Within r2SCAN+rVV10, β-Si3N4(10-10) after exchange of 2.3 N/nm² for F at a F:N ratio of 3:1, starting from the bare surface (lateral cell area of 1.32 nm²) (remark: a rebuilt layer, which a real surface needn't reach) is found to have a mean QTAIM (Bader) atomic charge of added F bonded to 1 Si of -0.86 e and an average F–Si bond length of added F bonded to 1 Si of 1.573 Å.

Within RPBE//rev-vdW-DF2, the reaction cyclo[C(CH3)CH2CH2CHCH]* → MeCpH* + H* on Pt(111) (MeCpH: 1-methylcyclopentadiene) (remark: not checked against measurements) is found to have an energy of reaction with all species adsorbed separately of -0.08 eV.

HF adsorbed on α-quartz SiO2(0001) with 9.7 geminal silanols per nm² (coverage 0.70 per nm², intact) was studied in ωB97M-V//r2SCAN+rVV10 (remark: the same calculation in r2SCAN+rVV10 missed its lab check), where its electronic adsorption energy ΔE_ads, exothermic negative equals -0.46 eV.

Within B3LYP-D4/C-PCM, the first intermediate in the aqueous cleavage of the Si-N bond of Si(NH2)F2-NHSiH3 (a cluster model of silicon nitride) by HF (3 further explicit waters, etchant at 1 mol/L, associative path; at this point: adduct) is found to have a Si-N bond distance (bond to the leaving group) of 1.708 Å.

Within rev-vdW-DF2, Si-terminated tetragonal WSi2(112) with one W atom 1.2 Å below the surface replaced by Cu is found to have a vertical offset of Cu above the highest atoms of the clean substrate of -1.39 Å, an off-center displacement of Cu of 0.18 Å, a d_min(Cu–Si) of 2.46 Å, an atoms-in-molecules (AIM) charge of copper of -0.11 e and a max. host atom displacement of 0.22 Å.

The reaction SiH3(NSi2H6) → SiH2(NSi2H6)* + H* on clean (100) surface of TiN (lateral cell area: 1.16 nm²) was studied in r2SCAN+rVV10, where its dTS(Si–H) of the bond cleaved in the reaction equals 3.23 Å and its lower bound on the imaginary frequency of the transition state equals 344 1/cm.

Within ωB97M-V/C-PCM//B3LYP-D4 with no outer waters, the aqueous equilibrium [Ru(H2O)6]³⁺ + C3H3N2⁻ ⇌ [Ru(C3H4N2)(OH)(H2O)4]²⁺ + H2O (ligand, in any protonation state: pyrazole) (remark: the same calculation in ωB97M-V/SMD missed its lab check) is found to have a log K for binding at 25 °C of 43.3.

Within r²SCAN, an O atom (bonded to 1 In and 3 Zn at 1.95 to 2.17 Å) in amorphous In-Ga-Zn oxide (In:Ga:Zn = 2:1:2) (defect-free, quenched sample 3) (remark: such values missed their lab check; a learned potential made the glass) is found to have a nuclear quadrupole coupling constant C_Q of ¹⁷O of 1.09 MHz and a quadrupolar asymmetry of 0.62.

Within transition-state theory with Eckart tunneling on PBE0-D3(BJ)//ωB97X-D3(BJ), the protolytic elimination of CH4 from Al(CH3)2Cl + HI to form Al(CH3)ClI in the gas phase (remark: the same calculation in ωB97M-V missed its lab check on rates) is found to have a log₁₀[k∞(100 °C)/(cm³ molec⁻¹ s⁻¹)] of -13.6, a log₁₀[k∞(200 °C)/(cm³ molec⁻¹ s⁻¹)] of -13.5, a log₁₀[k∞(300 °C)/(cm³ molec⁻¹ s⁻¹)] of -13.4 and a log₁₀[k∞(400 °C)/(cm³ molec⁻¹ s⁻¹)] of -13.3.

Within PBEsol ΔSCF on r2SCAN+rVV10 geometries, a Cl atom (bonded to 3 Mo of the surface; one of 2 alike) of reacted Cl2 (split into 2 × Cl (on Mo)) on clean Mo(110) (adsorbed at an areal density of 0.89/nm²) (remark: not checked against measurements; other products may be lower) is found to have a Cl 2p3/2 core-level shift vs. Cl-bonded Cl in gaseous Cl2 (adsorbate-free surface work function added to the binding energy) of -3.67 eV.

Within a mean-field microkinetic model on r2SCAN+rVV10//rev-vdW-DF2 (worse than guessing on published processes), ruthenium thermal ALD on Ru(0001), precursor Ru(PF3)5, second reactant O3, third reactant H2 (doses: 10 Pa for 2 s then 100 Pa for 10 s then 100 Pa for 10 s, with 5 s purges) (remark: this model missed its lab check; no growth of Ru; that may be false, as this functional puts deposition too far uphill) is found to have a net Ru GPC at 200 °C of 0.00 atoms/nm², a net Ru GPC at 300 °C of 0.00 atoms/nm² and a net Ru GPC at 400 °C of 0.00 atoms/nm².

The reaction HfCp(NMe2)3 → C11H22HfN3* + H* (by C-H scission; HfCp(NMe2)3 = (cyclopentadienyl)tris(dimethylamido)hafnium) at a full inhibitor layer of isopropanol (bound by iPrOH → C3H7O* + ½ H2; 4.0 per nm²), less one molecule per cell, on clean W(110) (lateral cell area: 1.48 nm²) was studied in r2SCAN+rVV10 (remark: an unconfirmed saddle), where its transition-state C–H distance (reacting atoms) equals 1.57 Å, its transition-state H–W distance (reacting atoms) equals 1.84 Å and its transition-state C–W distance (reacting atoms) equals 2.54 Å.

Within B3LYP-D4/C-PCM, the first transition state in the aqueous cleavage of the Ge-H bond of Ge(SiH3)2F-H (a cluster model of SiGe) by HF (3 further explicit waters, etchant at 1 mol/L, associative path; at this point: Ge-F forms and H transfer) is found to have a Ge-H bond distance (bond to the leaving group) of 1.539 Å, a magnitude of the unstable-mode frequency of 406 1/cm, a forming Ge–F bond distance of 2.327 Å and an angle of the bond being formed to the leaving-group bond of 83 deg.

Within r2SCAN ΔSCF on r2SCAN+rVV10 geometries, a surface Co atom (bonded to 9 Co, and to S of the adsorbate; 0.1 Å above the adsorbate-free surface's top heavy atom; one of 2 alike) beside reacted BuSH (split into C4H9S (on Co) and H (on Co)) on clean Co(0001) (adsorbed at an areal density of 1.19/nm²) (remark: its lab check passed, but had no case like this; its calibration, in a metal, may not carry over; other products may be lower; about the mean of a spin-split line) is found to have a Co 2p3/2 core-level binding energy (CLBE, Fermi-level reference, aligned to one measured peak) of 778.29 eV.

Within ωB97M-V//ωB97X-D3(BJ), gaseous PtCl2 (name: platinum dichloride) is found to have a positive-ion energy change on relaxing from the neutral's geometry of -0.02 eV and an energy of the optimised anion relative to the vertically formed anion of -0.14 eV.

Al on Si's site in a stack of amorphous SiO2 between Mo(110) electrodes with 1.8 more O per nm² (9.2 Å from the electrode's outer plane at interface 1, in the amorphous SiO2, at a site bonded to 4 O, 8.9×10¹³ per cm²) was studied in LAK (remark: one site in one model), where its defect charge q for the Fermi level at that of the electrode equals -1 e, its Bader electrons gained by the electrode from the defect equals -0.40 and its qB(Al), the net Bader charge equals 2.61 e.

Within scalar-relativistic r2SCAN, the gallium–iodine neutral-atom pair in isolation (lowest electronic state found, relative to the separated-atom limit) (remark: not checked against measurements) is found to have a pair potential V(r) at r = 2.2 Å of -2.921 eV.

the gas-phase addition reaction of RuOF4 with H2 giving RuH(OH)F4 was studied in ωB97M-V//ωB97X-D3(BJ) (ωB97X-V for some structures) (remark: not checked against measurements; spin-contaminated; a species has a lower, rearranged form), where its heat of reaction ΔH at 298 K equals 40.5 kJ/mol, its molar Gibbs energy change on reaction at 100 °C and a pressure of 1 bar equals 64.7 kJ/mol, its molar Gibbs energy change on reaction at 200 °C and a pressure of 1 bar equals 71.7 kJ/mol, its molar Gibbs energy change on reaction at 300 °C and a pressure of 1 bar equals 78.7 kJ/mol and its molar Gibbs energy change on reaction at 400 °C and a pressure of 1 bar equals 85.7 kJ/mol.

Within r2SCAN+rVV10, GaN(0001) with 5.7 × 10¹⁴ HCl/cm² adsorbed on an initial termination of 75% Ga–OH and 25% Ga–H2O (lateral cell area of 1.05 nm²) (remark: a rebuilt layer, which a real surface needn't reach; the polar slab has an unscreened field; the starting surface has a lower form) is found to have an energy of the highest occupied electronic state in the slab's upper half, with the vacuum level at zero of -7.31 eV and a lowest empty level of the top half of the slab, measured from vacuum of -3.69 eV.

Au in an interstitial position in GeSi3 (P-4m2, #115) (ordered alloy) was studied in HSE, where its nearest-neighbor Au-Si distance (charge state +1) equals 2.42 Å, its nearest-neighbor Au-Si distance (charge state 0) equals 2.45 Å and its nearest-neighbor Au-Si distance (charge state -1) equals 2.30 Å.

Within HSE06 on r2SCAN geometries, a Ga atom (bonded to 4 O at 1.82 to 1.87 Å) (the lower in coupling of 2 such) in non-crystalline Ga-Zn oxide of metal composition Ga:Zn = 2:1 (no defects, quench #1) (remark: such values missed their lab check; a learned potential made the glass) is found to have a ⁷¹Ga quadrupolar coupling constant C_Q of 14.7 MHz.

the loss of Cl⁻ from IrHCl3 on gas-phase electron attachment to leave neutral IrHCl2 was studied in B2GP-PLYP-D3(BJ)//ωB97X-D3(BJ) (remark: not checked against measurements), where its thermochemical threshold at 0 K equals -1.06 eV.

An N atom (in C6H15NSi; bonded to 2 C and Si) of reacted SiH3(NiPr2) (split into C6H15NSi (on Al and Ru) and 2 × H (on Ru)) on bare RuAl (110) substrate (adsorbed at an areal density of 1.00/nm²) was studied in r2SCAN+rVV10 (remark: other products may be lower), where its d(N–C) equals 1.50 Å, its d(N–Si) equals 1.84 Å and its z − z(top heavy atom of the adsorbate-free surface) equals 2.5 Å.

Mo on B's site in zinc-blende BP (F-43m) was studied in r2SCAN with HSE06 band edges (remark: less sure for a partly filled d or f shell), where its ε(1+/0) − Ev equals 0.84 eV, its Ec − ε(1+/0) equals 1.12 eV, its ε(0/1-) − Ev equals 1.45 eV and its Ec − ε(0/1-) equals 0.52 eV.

Within r2SCAN-D4//ωB97X-D3(BJ), the gas-phase dissociative ionization e⁻ + ZrClI → ZrI⁺ + Cl + 2 e⁻ (remark: not checked against measurements) is found to have a thermochemical threshold at 0 K of 11.80 eV.

Within r2SCAN with semicore states, an O atom (bonded to 1 In and 3 Zn at 1.93 to 2.33 Å) in amorphous-phase InGaZnO4 (no defects, quench #5) (remark: such values missed their lab check; a learned potential made the glass) is found to have a nuclear quadrupole coupling constant C_Q of ¹⁷O of 2.93 MHz.

Within r²SCAN, an O atom (bonded to 3 In and 1 Ga; 3.55 Å from the defect) at interstitial H (charge -1; as H on metal; nearest metals In at 1.8 Å, In at 2.3 Å, Zn at 2.4 Å, Zn at 3.0 Å and Zn at 3.1 Å) in amorphous In-Ga-Zn oxide (In:Ga:Zn = 2:1:1) (remark: not checked against measurements; a learned potential made the glass; usually not the lowest form at this charge; without the cell's charged background, about 0.2 eV higher per unit of positive charge; with the core hole its sign may differ) is found to have an initial-state O 1s core-level binding energy shift relative to the O average in the defect-free film of 0.70 eV and an initial-state O 1s core-level binding energy shift relative to the same atom in the defect-free structure of 0.08 eV.

Within HSE, N on O's site in amorphous In-Ga-Zn oxide (In:Ga:Zn = 1:1:4) (mean over sites) (remark: a learned potential made the glass; not checked against measurements, and a related check on crystals missed; the sites that gave a value needn't be typical) is found to have an O vacancy filling energy relative to ½N2 (q = 0 empty, q = -1 filled, EF at the CBM, negative if exothermic) of 0.39 eV and an O vacancy filling energy relative to ½N2 (q = +2 empty, q = -1 filled, EF at the CBM, negative if exothermic) of -0.07 eV.

a polar o-phase (Pca21) HfO2 (001) film with 6 layers of metal ions and vacuum on both sides (c polar, 52 Å² 1×2 cell, 2 × (OH⁻ on the P+ surface, H⁺ on the P− surface), 2 La replacing Hf in the outermost cation layer at P+, 1 oxygen vacancy per cell) was studied in r2SCAN+rVV10 (remark: this method missed its lab check; the doped film is only metastable with the dopants in the middle), where its segregation energy relative to the film center (negative if favorable) equals -1.039 eV per La.

An O atom (neighbours Ga at 1.90 Å (which has 4 O), Zn at 1.96 Å (4 O), Zn at 2.04 Å (4 O), Zn at 2.05 Å (4 O); 2.46 Å from the defect) at interstitial H (charge -1; as H on metal; nearest metals Ga at 1.6 Å, Zn at 2.0 Å, Zn at 2.8 Å, Zn at 2.9 Å and Zn at 3.1 Å) in non-crystalline Ga-Zn oxide of metal composition Ga:Zn = 1:5 was studied in HSE06 ΔSCF on r2SCAN geometries (remark: not checked against measurements; a learned potential made the glass; usually not the lowest form at this charge; includes a lasting rearrangement of the glass; without the cell's charged background, about 0.2 eV higher per unit of positive charge), where its core-electron binding energy shift ΔCEBE of O 1s from the O mean in the defect-free film equals 0.14 eV.

The reaction [C4H10O3P]H* + Hf(NMe2)4 → [C4H10O3P]Hf(NMe2)3* + HNMe2 (Hf(NMe2)4 = tetrakis(dimethylamido)hafnium) at a full inhibitor layer of butylphosphonic acid (bound by BuPO3H2 + OH* → PC4H10O3* + H2O; 3.3 per nm²) on amorphous HfO2 with 6.7 OH/nm² (lateral cell area: 1.19 nm²) was studied in ωB97M-V//r2SCAN+rVV10 (remark: not checked against measurements; one patch of a glass that a learned potential made), where its E(adsorbed products) − E(separated reactants) equals -1.63 eV.

Within ωB97X-D3(BJ), gaseous Co(NO)⁺ (doublet, cation of: nitrosylcobalt) is found to have a ZPE correction of 0.175 eV.